{"compound": "HfPtS₄", "space_group": "P2/m, no. 10", "system": "biaxial ε∥ = +0.8%, (001) plane", "method": "PBE+D3(BJ)", "hole effective mass mh* harmonically averaged over directions [m₀]": 0.583, "strain energy [meV per atom]": 0.863, "mean biaxial stress (tension positive) [GPa]": 0.861}
{"compound": "Pd₃P₂S₈", "space_group": "P-3m1, no. 164", "method": "r2SCAN", "hole effective mass mh* harmonically averaged over directions [m₀]": 1.230}
{"compound": "Sr2HfTiO6", "space_group": "Amm2", "system": "started as Amm2", "method": "PBEsol", "remark": "doubtful", "hole effective mass mh* harmonically averaged over directions [m₀]": 1.413}
{"compound": "Bi₄S₃Te₃", "system": "nanosheet", "method": "PBEsol", "hole effective mass mh* harmonically averaged over directions [m₀]": 0.259}
{"compound": "Sn₂SSe₃", "space_group": "P2/m, no. 10", "system": "+3.6% equibiaxial strain in (001), other strain components zero", "method": "optB88-vdW", "remark": "doubtful: the gap is so narrow that the bands may be inverted", "hole effective mass mh* harmonically averaged over directions [m₀]": 0.482}
{"compound": "Sn₃S₄Se₂", "space_group": "Cm, no. 8", "method": "LDA", "hole effective mass mh* harmonically averaged over directions [m₀]": 0.685}
{"compound": "YGaN₂", "space_group": "P3m1, no. 156", "method": "r2SCAN+rVV10", "remark": "doubtful", "hole effective mass mh* harmonically averaged over directions [m₀]": 3.193}
{"compound": "Sn₃GeO₈", "space_group": "P2/m, no. 10", "method": "PBE+D3", "remark": "doubtful", "hole effective mass mh* harmonically averaged over directions [m₀]": 2.763}
{"compound": "TiSiO₄", "space_group": "Cmmm, no. 65", "method": "PBEsol", "hole effective mass mh* harmonically averaged over directions [m₀]": 1.768, "shear modulus (VRH average) [GPa]": 149.6, "Young's modulus (Voigt–Reuss–Hill average) [GPa]": 375.9}
{"compound": "ScAl₃O₆", "space_group": "Pm, no. 6", "method": "mBJ", "remark": "doubtful", "hole effective mass mh* harmonically averaged over directions [m₀]": 3.149}
{"compound": "Ge₂HfN₄", "space_group": "Pm, no. 6", "method": "PBEsol", "remark": "doubtful", "hole effective mass mh* harmonically averaged over directions [m₀]": 1.924}
{"compound": "beta-quartz GeO₂", "method": "AM05", "remark": "doubtful", "hole effective mass mh* harmonically averaged over directions [m₀]": 3.760}
{"compound": "In8Te4Se3S", "space_group": "P3m1", "method": "r2SCAN+D3(BJ)", "hole effective mass mh* harmonically averaged over directions [m₀]": 0.159}
{"compound": "Si₂GeO₆", "space_group": "C2, no. 5", "system": "+3.6% equibiaxial strain in (001), other strain components zero", "method": "PBE", "remark": "doubtful", "hole effective mass mh* harmonically averaged over directions [m₀]": 3.485}
{"compound": "HfGeSi₂O₈", "space_group": "Pm, no. 6", "method": "PBE", "hole effective mass mh* harmonically averaged over directions [m₀]": 1.663}
{"compound": "ZnSiN₂", "space_group": "R-3m, no. 166", "method": "PBEsol", "hole effective mass mh* harmonically averaged over directions [m₀]": 0.666, "shear modulus (VRH average) [GPa]": 126.8, "Young's modulus (Voigt–Reuss–Hill average) [GPa]": 325.5, "C11 [GPa]": 544.1, "C12 [GPa]": 132.0}
{"compound": "LaTaO4", "space_group": "P2/c", "system": "+1% uniaxial strain along [001]", "method": "r2SCAN+rVV10", "hole effective mass mh* harmonically averaged over directions [m₀]": 1.930, "strain energy [meV per atom]": 0.794, "uniaxial stress (tension positive) [GPa]": 1.883}
{"compound": "4H-SiC", "system": "+1% uniaxial deformation along [0001]", "measured": "unstrained SiC (4H, P63mc): hole mass = 1 m_e (density-of-states)", "method": "GFN1-xTB (tight binding)", "hole effective mass mh* harmonically averaged over directions [m₀]": 1.013, "strain energy [meV per atom]": 1.478, "uniaxial stress (tension positive) [GPa]": 4.195}
{"compound": "Y₂Sc₂InN₅", "space_group": "R3m, no. 160", "system": "-1.5% uniaxial deformation along [0001]", "method": "PBEsol", "hole effective mass mh* harmonically averaged over directions [m₀]": 0.575, "strain energy [meV per atom]": 3.018, "uniaxial stress (tension positive) [GPa]": -4.739}
{"compound": "NaH6SeO6F", "space_group": "R3", "method": "PBEsol", "remark": "doubtful", "hole effective mass mh* harmonically averaged over directions [m₀]": 4.556}
{"compound": "Li₂TaNbO₆", "space_group": "R3, no. 146", "method": "PBE", "hole effective mass mh* harmonically averaged over directions [m₀]": 1.953}
{"compound": "BaSrHf₂O₆", "space_group": "P4/mmm, no. 123", "system": "+1% uniaxial deformation along [010]", "method": "r2SCAN", "hole effective mass mh* harmonically averaged over directions [m₀]": 1.306, "strain energy [meV per atom]": 1.123, "uniaxial stress (tension positive) [GPa]": 2.516}
{"compound": "Al₃InN₄", "space_group": "Pm-3m, no. 221", "system": "-1% uniaxial deformation along [110]", "method": "SCAN", "remark": "doubtful", "hole effective mass mh* harmonically averaged over directions [m₀]": 0.413}
{"compound": "Ge₃Si₃N₈", "space_group": "Cc, no. 9", "method": "LDA", "hole effective mass mh* harmonically averaged over directions [m₀]": 1.417}